First-principles data

At the harmonic transition-state theory on RPBE//rev-vdW-DF2 level, the elementary step Al(CH3)2Cl* + * → Al(CH3)2* + Cl* on θ-CuAl2(001) with Al termination shows a log10 of the forward rate constant in s⁻¹ at 200 °C of 8.5, a log10 of the forward rate constant in s⁻¹ at 300 °C of 9.2, a log10 of the forward rate constant in s⁻¹ at 400 °C of 9.6, a common logarithm of the rate constant of the back reaction in s⁻¹ per site, at 300 °C and unit coverages of 12.3 and a log10 of the reactive sticking coefficient at 300 °C of -3.5.
According to harmonic transition-state theory on r2SCAN+rVV10//rev-vdW-DF2, bond scission in CH3NH2* yielding CH2NH2* + H* on Si-terminated TiSi(210) (axes chosen so that b < c < a) (remark: the same calculation in rev-vdW-DF2 missed its lab check on barriers) has a log10 of the forward rate constant in s⁻¹ at 200 °C of -0.2, a log10 of the forward rate constant in s⁻¹ at 300 °C of 1.9, a log10 of the forward rate constant in s⁻¹ at 400 °C of 3.5, a common logarithm of the rate constant of the back reaction in s⁻¹ per site, at 300 °C and unit coverages of 7.4 and a log10 of the reactive sticking coefficient at 300 °C of -2.3.
At the harmonic transition-state theory on RPBE//rev-vdW-DF2 level, the elementary step C2H2_ad → 2 CH_ad on Rh(111) with a Si precoverage of 15.9 × 10¹⁴ atoms/cm² (1.01 nm² cell) shows a log10 of the forward rate constant in s⁻¹ at 200 °C of 2.9, a log10 of the forward rate constant in s⁻¹ at 300 °C of 4.6, a log10 of the forward rate constant in s⁻¹ at 400 °C of 5.9, a common logarithm of the rate constant of the back reaction in s⁻¹ per site, at 300 °C and unit coverages of 0.4 and a log10 of the reactive sticking coefficient at 300 °C of -0.6.
At the harmonic transition-state theory on RPBE//rev-vdW-DF2 level, the reaction Al(N(CH3)2)(EtCp)* → Al(EtCp)* + N(CH3)2* on Al/Ni-terminated NiAl(110) shows a log10 of the forward rate constant in s⁻¹ at 200 °C of 6.7, a log10 of the forward rate constant in s⁻¹ at 300 °C of 7.8, a log10 of the forward rate constant in s⁻¹ at 400 °C of 8.5 and a common logarithm of the rate constant of the back reaction in s⁻¹ per site, at 300 °C and unit coverages of 9.1.
At the harmonic transition-state theory on optB88-vdW//rev-vdW-DF2 level, Al(CH3)2(a) + MoOCl3(a) → Al(CH3)2Cl(a) + MoOCl2(a) on a Mo(110) surface (remark: the same calculation in rev-vdW-DF2 missed its lab check on barriers; further bonds break past the saddle) shows a log10 k_fwd (s⁻¹ per site, unit coverages) at 200 °C of 11.2, a log10 k_fwd (s⁻¹ per site, unit coverages) at 300 °C of 11.4, a log10 k_fwd (s⁻¹ per site, unit coverages) at 400 °C of 11.5 and a common logarithm of the rate constant of the back reaction in s⁻¹ per site, at 300 °C and unit coverages of 12.1.
At the harmonic transition-state theory on r2SCAN+rVV10//rev-vdW-DF2 level, the reaction MoO(OH)* + H* → MoO* + H2O* on Mo/Si-terminated tetragonal MoSi2(110) (remark: the same calculation in rev-vdW-DF2 missed its lab check on barriers; the saddle is only one stage's, and another may be higher; DFT didn't follow the whole path) shows a log10 k_fwd (s⁻¹ per site, unit coverages) at 200 °C of -8.8, a log10 k_fwd (s⁻¹ per site, unit coverages) at 300 °C of -5.0, a log10 k_fwd (s⁻¹ per site, unit coverages) at 400 °C of -2.2 and a common logarithm of the rate constant of the back reaction in s⁻¹ per site, at 300 °C and unit coverages of 9.8.
According to harmonic transition-state theory on optB88-vdW//rev-vdW-DF2, SiH2OH* → SiHOH* + H* on the Si-terminated Mo3Si(110) surface (remark: the same calculation in rev-vdW-DF2 missed its lab check on barriers) has a log10 of the forward rate constant in s⁻¹ at 200 °C of 11.7, a log10 of the forward rate constant in s⁻¹ at 300 °C of 12.0 and a log10 of the forward rate constant in s⁻¹ at 400 °C of 12.2.
According to harmonic transition-state theory on RPBE//rev-vdW-DF2, the formation of cyclo[CH2CHCHCHCHCH]* and H* from 1,3-cyclohexadiene adsorbed on Ir(211) (chd: 1,3-cyclohexadiene) has a log10 of the forward rate constant in s⁻¹ at 200 °C of 6.3, a log10 of the forward rate constant in s⁻¹ at 300 °C of 7.4, a log10 of the forward rate constant in s⁻¹ at 400 °C of 8.2, a common logarithm of the rate constant of the back reaction in s⁻¹ per site, at 300 °C and unit coverages of 4.5 and a log10 of the reactive sticking coefficient at 300 °C of 0.0.
According to harmonic transition-state theory on RPBE//rev-vdW-DF2, the reaction Al(CH3)2* + ScBr3* → Al(CH3)2Br* + ScBr2* on Al/Sc-terminated Al3Sc(111) (remark: the saddle is only one stage's, and another may be higher; a lower path, on which other bonds change too, may exist; DFT didn't follow the whole path) has a log10 k_fwd (s⁻¹ per site, unit coverages) at 200 °C of -0.6, a log10 k_fwd (s⁻¹ per site, unit coverages) at 300 °C of 1.6, a log10 k_fwd (s⁻¹ per site, unit coverages) at 400 °C of 3.2 and a common logarithm of the rate constant of the back reaction in s⁻¹ per site, at 300 °C and unit coverages of 8.6.
At the harmonic transition-state theory on RPBE//rev-vdW-DF2 level, the decomposition of Al(CH3CH(CH2)CH3)2* to Al(CH3CH(CH2)CH3)* and CH3CH(CH2)CH3* on the Al/Rh-terminated (110) surface of RhAl shows a log10 of the forward rate constant in s⁻¹ at 200 °C of 9.2, a log10 of the forward rate constant in s⁻¹ at 300 °C of 9.8, a log10 of the forward rate constant in s⁻¹ at 400 °C of 10.2 and a common logarithm of the rate constant of the back reaction in s⁻¹ per site, at 300 °C and unit coverages of 6.9.
According to harmonic transition-state theory on r2SCAN+rVV10//rev-vdW-DF2, the reaction Ta((CH3)3CN)(N(CH3)2)* → Ta(N(CH3)2)* + (CH3)3CN* on N-terminated ε-TaN(10-11) (remark: the same calculation in rev-vdW-DF2 missed its lab check on barriers; the saddle has no imaginary mode on a rigid slab) has a log10 of the forward rate constant in s⁻¹ at 200 °C of 2.7, a log10 of the forward rate constant in s⁻¹ at 300 °C of 4.6, a log10 of the forward rate constant in s⁻¹ at 400 °C of 5.9 and a common logarithm of the rate constant of the back reaction in s⁻¹ per site, at 300 °C and unit coverages of 5.4.
At the harmonic transition-state theory on r2SCAN+rVV10//rev-vdW-DF2 level, Al(C2H5)Br2(ads) → AlBr2(ads) + C2H5(ads) on γ-TiAl(110) with Al termination (remark: the same calculation in rev-vdW-DF2 missed its lab check on barriers; the slab's lower magnetic state isn't used) shows a log10 of the forward rate constant in s⁻¹ at 200 °C of 9.3, a log10 of the forward rate constant in s⁻¹ at 300 °C of 9.8, a log10 of the forward rate constant in s⁻¹ at 400 °C of 10.2, a common logarithm of the rate constant of the back reaction in s⁻¹ per site, at 300 °C and unit coverages of 11.6 and a log10 of the reactive sticking coefficient at 300 °C of 0.0.